1. Si: silicon with 1 Ga, 1 N and 2 H added, and 1 Si removed, structure 912d5f: DFT (r2SCAN) energy relative to the starting structure -0.27 eV